DFT-r2SCAN run on cubic MgMn2Zn in #225 finished: max. atomic moment = 3.98 μB, magnetisation μ0M = 0.00 T, unsigned degree of spin polarisation at EF = 0.00 %, energy gain of the FM state over the most stable alternative spin configuration = -64 meV per magnetic atom
DFT-r2SCAN run on monoclinic Th4ScCoPd14 in #12 (remark: the magnetic order is undecided) finished: max. atomic moment = 1.13 μB, magnetisation μ0M = 0.02 T, unsigned degree of spin polarisation at EF = 35 %, energy gain of the FM state over the most stable alternative spin configuration = 0.0 meV per magnetic atom